Computed values

compound & symmetry & case & functional & remark & result \\
\hline
MgZn$_{2}$S$_{3}$ & No. 119 & - & HSE06@PBE & - & calculated band gap E$_{g}$ 3.66 eV \\
Y2Pt9Ag & P4/mmm & neutral Pt vacancy (site 4 of 4), 24-atom cell, from the pure elements & r²SCAN & doubtful & formation energy 1.07 eV \\
Sc$_{2}$Ga$_{2}$GeO$_{8}$ & No. 12 & neutral Ge-on-Ga antisite defect (GeGa), relative to the pure elements, supercell of 26 atoms & HSE06 & doubtful: it includes the strain energy of another functional's geometry & formation energy 3.06 eV \\
NbMo$_{4}$(010) slab & No. 69 & thickness t = 6.7 Å & r²SCAN & - & mean nearest-neighbour distance 2.694 Å; film thickness (nucleus to nucleus) 4.708 Å; minimum interatomic distance 2.661 Å \\
Pt$_{2}$Cu$_{5}$Ge & No. 55 & neutral Cu-on-Pt antisite defect (CuPt), calculated in a cell of 32 atoms & HSE06 & - & density of states within about 0.4 eV of the Fermi energy 0.256 states/eV per atom \\
Sn$_{2}$HgS$_{3}$(100) slab & No. 139 & thickness t = 8.1 Å & LDA & - & VBM depth below vacuum 5.09 eV \\
TaPt$_{8}$(001) slab & No. 139 & thickness t = 5.9 Å & HISS & - & density of states within about 0.2 eV of the Fermi energy 0.611 states/eV per atom \\
Sr$_{5}$Mg$_{4}$Zn & No. 123 & - & HSE06 & - & density of states within about 0.4 eV of the Fermi energy 0.742 states/eV per atom \\
MnGa$_{12}$ & No. 204 & Cu-on-Mn substitution (CuMn), 1-in-4 replacement & PBEsol+DMFT & - & long-time d-shell moment in the paramagnet (maximum over sites) 1.977 Bohr magnetons; largest instantaneous d-electron local moment 2.718 Bohr magnetons \\
HfNb$_{2}$MoC$_{4}$ & No. 12 & - & PBEsol & - & compression modulus 309 GPa \\
CaNb$_{2}$Ir$_{2}$ & No. 139 & Sc-on-Nb substitution (ScNb), 1-in-10 replacement & HSE06 & - & density of states within about 0.4 eV of the Fermi energy 0.367 states/eV per atom \\
Ir$_{2}$Pt(100) slab & No. 139 & thickness t = 5.5 Å & HSEsol+SOC & - & work function 5.24 eV \\
IrRhGa$_{8}$Al$_{2}$ & No. 97 & - & r²SCAN & - & aggregate shear-wave velocity V$_{S}$ 2.081 km/s; Debye characteristic temperature from elastic data 273.9 K \\
RuCoGaSi & F-43m & neutral Ru-on-Co antisite, 32-atom cell & r²SCAN & - & density of states within about 0.4 eV of the Fermi energy 0.353 states/eV per atom \\
NaAg$_{3}$ZrS$_{4}$ & No. 215 & - & PBEsol & - & V/N 24.3 Å³ per atom \\
Cs$_{3}$KH$_{4}$S$_{2}$Se$_{2}$ & No. 1 & - & PBEsol & - & strong-absorption onset (α = 10 μm⁻¹) 3.710 eV; R(589 nm) 10.57 %; refractive index n (λ = 589 nm) 1.963; absorption index k at 589 nm 0.000; refractive index n (λ = 193 nm) 2.100; absorption index k at 193 nm 0.677 \\
MgPb$_{4}$Se$_{5}$(110) slab & No. 12 & thickness t = 12.0 Å & optPBE-vdW & - & CBM depth below vacuum 3.64 eV \\
Pt$_{4}$Au & - & (101) thin film, film thickness ~10 Å, {531}-oriented with respect to the parent cubic axes & r²SCAN & - & density of states within about 0.2 eV of the Fermi energy 1.457 states/eV per atom \\
Na3LiB4C4 & P-6m2 & - & HSE06 & - & electron effective mass 0.29 m0 \\
LiLa$_{2}$MoO$_{6}$ & No. 14 & neutral vacant La site (VLa), calculated in a cell of 40 atoms & r2SCAN50 & - & calculated occupied-unoccupied gap 5.181 eV; total magnetization of the cell 1 Bohr magnetons; maximum spin magnetic moment on a single atom 0.571 Bohr magnetons \\
BaSr$_{3}$S$_{4}$(110) slab & No. 123 & thickness t = 9.1 Å & HSE06 & - & specific surface energy 0.37 J/m^2 \\
HfTi$_{2}$Al$_{2}$(100) slab & No. 127 & thickness t = 11.1 Å & MACE-MPA-0 (machine-learned potential) & - & specific surface energy 1.83 J/m^2 \\
BaPt3Ni2 & P6/mmm & neutral Ba vacancy, 36-atom cell, from the pure elements & PET-OMat-S (machine-learned potential) & - & formation energy 4.01 eV \\
Cu$_{2}$MnSiS$_{4}$ & No. 121 & - & BEEF-vdW & - & electron effective mass 2.17 m0 \\
WPt$_{9}$Cu$_{2}$ & No. 123 & Ni-on-Cu substitution (NiCu), 1-in-8 replacement & r²SCAN & - & cell length a 3.897 Å; c-axis lattice parameter 11.62 Å; mean dopant-site bond length (CN = 12) 2.747 Å; relative variation of the volume per atom -0.006 % \\
Ti$_{5}$Nb$_{3}$C$_{4}$ & No. 8 & neutral vacant Ti site (VTi) (site 1 of 4), relative to the pure elements, supercell of 24 atoms & WC & doubtful: it includes the strain energy of another functional's geometry & formation energy 4.77 eV \\
Fe$_{2}$CoPd$_{9}$ & No. 123 & Ni-on-Co substitution (NiCo), 1-in-4 replacement & PET-OMat-S (machine-learned potential) & - & substitutional energy -0.13 eV \\
Hf$_{2}$SnSe$_{6}$ & No. 162 & two-dimensional structure, 2 layers thick & HSE12 & - & VBM depth below vacuum 6.52 eV \\
zinc-blende GaN & No. 216 & neutral vacant Ga site (VGa), calculated in a cell of 32 atoms & LDA & - & total magnetization of the cell 2.999 Bohr magnetons; maximum spin magnetic moment on a single atom 0.225 Bohr magnetons \\
CoNi$_{7}$ & No. 187 & - & optPBE-vdW & - & density of states within about 0.4 eV of the Fermi energy 1.545 states/eV per atom; spin polarization near E$_{F}$ -69.92 %; maximum spin magnetic moment on a single atom 1.736 Bohr magnetons \\
TiW2Mn & F-43m & (110) surface, 6.5 Å film & r²SCAN & doubtful & work function 4.71 eV \\
LaAuS2 & Pnnm & N substituting for S, 1 in 16 & PBEsol & - & substitutional energy 2.77 eV \\